{"formula": "Cd6 Hg1 S2 Te8 Zn3", "sg": "P1, triclinic", "xc": "DFT-PBEsol", "directionally averaged hole effective mass (harmonic mean) [m₀]": 0.399}
{"formula": "C1 Sn1", "sg": "P3m1, trigonal", "xc": "r2SCAN+D3(BJ)", "directionally averaged hole effective mass (harmonic mean) [m₀]": 0.242}
{"formula": "C₈H₂₀Cu₂I₂N₄S₄", "sg": "P-1, triclinic", "case": "at 2 GPa", "xc": "HSE06+D3(BJ)", "remark": "doubtful", "directionally averaged hole effective mass (harmonic mean) [m₀]": 4.397}
{"formula": "Bi1 Br6 In1 Rb2", "sg": "Fm-3m, cubic", "xc": "DFT-PBEsol", "remark": "doubtful: the gap is so narrow that the bands may be inverted", "directionally averaged hole effective mass (harmonic mean) [m₀]": 0.025}
{"formula": "C1 O2", "sg": "Pbcn, orthorhombic", "case": "at 4 GPa", "xc": "r2SCAN+D4", "remark": "doubtful", "directionally averaged hole effective mass (harmonic mean) [m₀]": 2.360}
{"formula": "GaSBr", "sg": "Amm2", "xc": "TPSS", "directionally averaged hole effective mass (harmonic mean) [m₀]": 0.859}
{"formula": "cubic CsPbCl3", "sg": "Pm-3m", "xc": "GLLB-SC", "directionally averaged hole effective mass (harmonic mean) [m₀]": 0.240}
{"formula": "C6FCl2N3O6", "sg": "C2", "case": "at 1.5 GPa", "xc": "r2SCAN+D3(BJ)", "remark": "doubtful", "directionally averaged hole effective mass (harmonic mean) [m₀]": 3.891}
{"formula": "CaCd2SSe2", "sg": "Imm2", "xc": "DFT-PBEsol", "directionally averaged hole effective mass (harmonic mean) [m₀]": 1.307, "arithmetic mean of the Voigt and Reuss shear moduli [GPa]": 8.69, "E_Hill [GPa]": 24.58, "Poisson's ratio (Voigt–Reuss–Hill average)": 0.414, "longitudinal sound speed in the polycrystalline material [km s⁻¹]": 3.686}
{"formula": "C₃HClTe₃", "sg": "P2₁/c, monoclinic", "case": "at 6 GPa", "xc": "r2SCAN+rVV10+SOC", "remark": "doubtful", "directionally averaged hole effective mass (harmonic mean) [m₀]": 1.563}
{"formula": "C5N4", "sg": "R3c", "case": "+2% biaxial strain in the (11-20) plane", "xc": "rev-vdW-DF2", "remark": "doubtful: two programs disagree under rev-vdW-DF2", "directionally averaged hole effective mass (harmonic mean) [m₀]": 3.159}
{"formula": "ScInS2", "sg": "P63/mmc", "case": "-0.5% biaxial strain in the (10-10) plane", "xc": "DFT-PBEsol", "remark": "doubtful: the gap is so narrow that the bands may be inverted", "directionally averaged hole effective mass (harmonic mean) [m₀]": 0.249}
{"formula": "Al1 O3 Si1", "sg": "P-31m, trigonal", "case": "+1.5% biaxial strain in the (0001) plane, other dimensions held", "xc": "DFT-PBEsol", "directionally averaged hole effective mass (harmonic mean) [m₀]": 0.806, "strain energy per atom [meV/atom]": 6.267, "mean in-plane stress σ_∥ (positive = tensile) [GPa]": 6.414}
{"formula": "Li2Ba7Sn2P12O40", "sg": "P-1", "xc": "DFT-r2SCAN", "remark": "doubtful", "directionally averaged hole effective mass (harmonic mean) [m₀]": 4.725}
{"formula": "AgAlO2", "sg": "P63/mmc", "xc": "PBEsol+D3(BJ)", "remark": "doubtful", "directionally averaged hole effective mass (harmonic mean) [m₀]": 2.886}
{"formula": "NbCoSi", "sg": "R-3m", "xc": "DFT-HSE06", "remark": "doubtful", "directionally averaged hole effective mass (harmonic mean) [m₀]": 0.707}